Task: estimate the DD-PBE0 + transition-state theory with r2SCAN prefactors result for an interstitial H2 molecule in amorphous In-Ga-Zn oxide (In:Ga:Zn = 2:2:1) (mean over sites beside voids) (remark: a learned potential made the glass; not checked against measurements).
Answer: log10 of the hop frequency (s⁻¹) of H₂ over its lowest migration barrier at 100 °C, q = 0 4.1, log10 of the hop frequency (s⁻¹) of H₂ over its lowest migration barrier at 250 °C, q = 0 6.5 and log10 of the hop frequency (s⁻¹) of H₂ over its lowest migration barrier at 400 °C, q = 0 7.9

Q: What does HSE06 (relaxed in HSE06) + transition-state theory with r2SCAN prefactors give for a substitutional fluorine impurity (F_O) in low-density (4.75 g cm⁻³) amorphous InGaZnO₄ (site mean) (remark: a learned potential made the glass; not checked against measurements; a lower hop is often missed; one hop doesn't show how mobile it is)?
A: The lg of the lowest-barrier F migration-hop rate in s⁻¹, charge +1, at 100 °C is -8.4, the lg of the lowest-barrier F migration-hop rate in s⁻¹, charge +1, at 250 °C is -2.2 and the lg of the lowest-barrier F migration-hop rate in s⁻¹, charge +1, at 400 °C is 1.3.

Q: What does HSE06 + transition-state theory with r2SCAN prefactors give for amorphous indium gallium zinc oxide (In:Ga:Zn = 5:1:6 in atomic ratio) with interstitial oxygen (site mean) (remark: a learned potential made the glass; not checked against measurements; it may sooner change its charge at most sites; a lower hop is often missed)?
A: The decimal logarithm of the lowest-barrier hop rate per second for the O–O dimer bond shifting to another pair of O, charge 0, at 100 °C is -6.4, the decimal logarithm of the lowest-barrier hop rate per second for the O–O dimer bond shifting to another pair of O, charge 0, at 250 °C is -0.8 and the decimal logarithm of the lowest-barrier hop rate per second for the O–O dimer bond shifting to another pair of O, charge 0, at 400 °C is 2.3.

Q: What does HISS + transition-state theory with r2SCAN prefactors give for H interstitial in amorphous In-La-O (In:La = 5:1) (site mean) (remark: a learned potential made the glass; not checked against measurements)?
A: The log10 of the intersite proton jump rate in Hz at 100 °C, lowest-barrier hop between O sites, charge state +1 is 4.2, the log10 of the intersite proton jump rate in Hz at 250 °C, lowest-barrier hop between O sites, charge state +1 is 6.7 and the log10 of the intersite proton jump rate in Hz at 400 °C, lowest-barrier hop between O sites, charge state +1 is 8.1.

Task: estimate the HSE06 (relaxed in HSE06) + transition-state theory with r2SCAN prefactors result for V_O in a-In-Sn-Zn-O (In:Sn:Zn = 4:1:1) (site mean) (remark: a learned potential made the glass; not checked against measurements; leaves out hops that are too fast for the theory, which lowers the mean).
Answer: log10 rate constant (s⁻¹) at 100 °C for the lowest-barrier vacancy migration step, q = +2 3.7, log10 rate constant (s⁻¹) at 250 °C for the lowest-barrier vacancy migration step, q = +2 6.4 and log10 rate constant (s⁻¹) at 400 °C for the lowest-barrier vacancy migration step, q = +2 7.9

Q: What does r2SCAN + transition-state theory give for Cl_O in amorphous In-Ga-Zn-O (In:Ga:Zn = 3:1:1) (site mean) (remark: a learned potential made the glass; not checked against measurements; a lower hop is often missed; one hop doesn't show how mobile it is)?
A: The lg of the lowest-barrier Cl migration-hop rate in s⁻¹, charge +1, at 100 °C is -11.3, the lg of the lowest-barrier Cl migration-hop rate in s⁻¹, charge +1, at 250 °C is -4.4 and the lg of the lowest-barrier Cl migration-hop rate in s⁻¹, charge +1, at 400 °C is -0.6.

Q: What does HSE06 + transition-state theory with r2SCAN prefactors give for the H₂ interstitial in amorphous Ga₂O₃ (averaged over sites bordering voids) (remark: a learned potential made the glass; not checked against measurements)?
A: The common logarithm of the H₂ → M–H + hydroxyl hop rate per second over the lowest barrier, q = 0, 100 °C is 0.3.

Q: What does HSE06 (relaxed in HSE06) + transition-state theory with r2SCAN prefactors give for an O vacancy in amorphous In-Y oxide (In:Y = 5:1) (mean over sites) (remark: a learned potential made the glass; not checked against measurements)?
A: The log10 rate constant (s⁻¹) at 100 °C for the lowest-barrier vacancy migration step, q = +2 is 4.1, the log10 rate constant (s⁻¹) at 250 °C for the lowest-barrier vacancy migration step, q = +2 is 6.6 and the log10 rate constant (s⁻¹) at 400 °C for the lowest-barrier vacancy migration step, q = +2 is 8.0.

Task: estimate the HISS + transition-state theory with r2SCAN prefactors result for an O vacancy capturing one H in amorphous In-Ta-O (In:Ta = 5:1) (site mean) (remark: a learned potential made the glass; not checked against measurements; in r2SCAN it would probably ionise first at some sites).
Answer: log10 of the hop rate (s⁻¹) for the lowest-barrier jump of metal-bound H to form a hydroxyl, charge state +1, 100 °C -4.5, log10 of the hop rate (s⁻¹) for the lowest-barrier jump of metal-bound H to form a hydroxyl, charge state +1, 250 °C 0.5 and log10 of the hop rate (s⁻¹) for the lowest-barrier jump of metal-bound H to form a hydroxyl, charge state +1, 400 °C 3.4

Q: What does HISS + transition-state theory with r2SCAN prefactors give for H interstitial in amorphous In-Sn-O (In:Sn = 5:1) (site mean) (remark: a learned potential made the glass; not checked against measurements)?
A: The log10 of the intersite proton jump rate in Hz at 100 °C, lowest-barrier hop between O sites, charge state +1 is 4.5, the log10 of the intersite proton jump rate in Hz at 250 °C, lowest-barrier hop between O sites, charge state +1 is 6.9 and the log10 of the intersite proton jump rate in Hz at 400 °C, lowest-barrier hop between O sites, charge state +1 is 8.2.

Task: estimate the HSE06 (relaxed in HSE06) + transition-state theory with r2SCAN prefactors result for interstitial H in amorphous Ga-Sn-Zn oxide (Ga:Sn:Zn = 1:2:4) (mean over sites) (remark: a learned potential made the glass; not checked against measurements).
Answer: log10 hopping rate [s⁻¹], easiest (lowest-Ea) H hop among metals, charge -1, 100 °C 2.7, log10 hopping rate [s⁻¹], easiest (lowest-Ea) H hop among metals, charge -1, 250 °C 5.8 and log10 hopping rate [s⁻¹], easiest (lowest-Ea) H hop among metals, charge -1, 400 °C 7.5

Task: estimate the HSE06 (relaxed in HSE06) + transition-state theory with r2SCAN prefactors result for F on O's site in amorphous In-Zn oxide (In:Zn = 1:5) (mean over sites) (remark: a learned potential made the glass; not checked against measurements; a lower hop is often missed; one hop doesn't show how mobile it is).
Answer: lg of the lowest-barrier F migration-hop rate in s⁻¹, charge +1, at 100 °C -9.0, lg of the lowest-barrier F migration-hop rate in s⁻¹, charge +1, at 250 °C -2.7 and lg of the lowest-barrier F migration-hop rate in s⁻¹, charge +1, at 400 °C 0.7